Computed values

## orthorhombic La2US5 (space group Pnma)
r²SCAN shifted to the HSE06 gap results
refractive index extrapolated to infinite wavelength: 2.65
high-frequency relative permittivity: 7.02
n at 589 nm: 2.90
long-wavelength refractive-index anisotropy: 0.129
589 nm birefringence: 0.113
threshold energy for direct absorption of 1 per micrometer: 1.75 eV

## orthorhombic Mg3CoO4 (space group Cmmm)
r²SCAN+U shifted to the HSE06 gap results
refractive index extrapolated to infinite wavelength: 1.79
high-frequency relative permittivity: 3.19
n at 589 nm: 1.81
long-wavelength refractive-index anisotropy: 0.010
589 nm birefringence: 0.012
Abbe number Vd: 49

## rhombohedral CeHO (space group R-3m)
r²SCAN shifted to the HSE06 gap results
refractive index extrapolated to infinite wavelength: 2.19
high-frequency relative permittivity: 4.80
n at 589 nm: 2.46
long-wavelength refractive-index anisotropy: 0.044
589 nm birefringence: 0.122
threshold energy for direct absorption of 1 per micrometer: 2.52 eV

## monoclinic LiVTe3O12 (space group P2)
r²SCAN shifted to the HSE06 gap results
refractive index extrapolated to infinite wavelength: 2.09
high-frequency relative permittivity: 4.36
n at 589 nm: 2.18
long-wavelength refractive-index anisotropy: 0.100
589 nm birefringence: 0.103
Abbe number Vd: 15

## YCl4 (space group C2/m)
r²SCAN+rVV10 shifted to the HSE06 gap results
refractive index extrapolated to infinite wavelength: 1.63
high-frequency relative permittivity: 2.66
n at 589 nm: 1.65
long-wavelength refractive-index anisotropy: 0.103
589 nm birefringence: 0.111
Abbe number Vd: 40

## barium monoferrite (BaFe2S4)
r²SCAN shifted to the HSE06 gap results
refractive index extrapolated to infinite wavelength: 2.61
high-frequency relative permittivity: 6.81
n at 589 nm: 2.96
long-wavelength refractive-index anisotropy: 0.303
589 nm birefringence: 0.419
threshold energy for direct absorption of 1 per micrometer: 2.66 eV

## Ba2ScPuO6 (space group Fm-3m)
r²SCAN shifted to the HSE06 gap results
refractive index extrapolated to infinite wavelength: 2.07
high-frequency relative permittivity: 4.28
n at 589 nm: 2.13
threshold energy for direct absorption of 1 per micrometer: 2.73 eV
calculated E_onset − Eg: 0.03 eV
threshold energy for direct absorption of 10 per micrometer: 4.11 eV

## tetragonal Ca5Sb3F (space group I4/mcm)
r²SCAN+rVV10 shifted to the HSE06 gap results
refractive index extrapolated to infinite wavelength: 3.12
high-frequency relative permittivity: 9.72
n at 589 nm: 3.73
long-wavelength refractive-index anisotropy: 0.216
589 nm birefringence: 0.253
threshold energy for direct absorption of 1 per micrometer: 1.10 eV

## trigonal KTlZrF6 (space group P-31c)
r²SCAN shifted to the HSE06 gap results
refractive index extrapolated to infinite wavelength: 1.53
high-frequency relative permittivity: 2.34
n at 589 nm: 1.55
long-wavelength refractive-index anisotropy: 0.012
589 nm birefringence: 0.010
Abbe number Vd: 46

## CaMnGe2O7 (space group C2)
r²SCAN+U shifted to the HSE06 gap results
refractive index extrapolated to infinite wavelength: 2.03
high-frequency relative permittivity: 4.11
n at 589 nm: 2.12
long-wavelength refractive-index anisotropy: 0.066
589 nm birefringence: 0.093
Abbe number Vd: 13

## LiSr2Nb3O10 (space group C2)
r²SCAN shifted to the HSE06 gap results
refractive index extrapolated to infinite wavelength: 2.06
high-frequency relative permittivity: 4.26
n at 589 nm: 2.12
long-wavelength refractive-index anisotropy: 0.046
589 nm birefringence: 0.038
Abbe number Vd: 25

## monoclinic Rb2Cd2Te2Se (space group C2/m)
r²SCAN+rVV10 shifted to the HSE06 gap results
refractive index extrapolated to infinite wavelength: 2.35
high-frequency relative permittivity: 5.51
n at 589 nm: 2.62
long-wavelength refractive-index anisotropy: 0.097
589 nm birefringence: 0.208
threshold energy for direct absorption of 1 per micrometer: 2.36 eV

## RbPbCuCl6 (space group C2)
r²SCAN+rVV10 shifted to the HSE06 gap results
refractive index extrapolated to infinite wavelength: 2.11
high-frequency relative permittivity: 4.45
n at 589 nm: 2.23
long-wavelength refractive-index anisotropy: 0.332
589 nm birefringence: 0.486
threshold energy for direct absorption of 1 per micrometer: 0.99 eV

## hexagonal GdCuO2 (space group P63/mmc)
r²SCAN shifted to the HSE06 gap results
refractive index extrapolated to infinite wavelength: 2.09
high-frequency relative permittivity: 4.38
n at 589 nm: 2.18
long-wavelength refractive-index anisotropy: 0.133
589 nm birefringence: 0.170
Abbe number Vd: 16

## TeS2O8 (space group C2/m)
r²SCAN+rVV10 shifted to the HSE06 gap results
refractive index extrapolated to infinite wavelength: 1.96
high-frequency relative permittivity: 3.84
n at 589 nm: 2.03
long-wavelength refractive-index anisotropy: 0.367
589 nm birefringence: 0.405
Abbe number Vd: 16

## orthorhombic RbAgH2Br4 (space group I222)
r²SCAN+rVV10 shifted to the HSE06 gap results
refractive index extrapolated to infinite wavelength: 1.82
high-frequency relative permittivity: 3.32
n at 589 nm: 1.86
long-wavelength refractive-index anisotropy: 0.204
589 nm birefringence: 0.225
Abbe number Vd: 30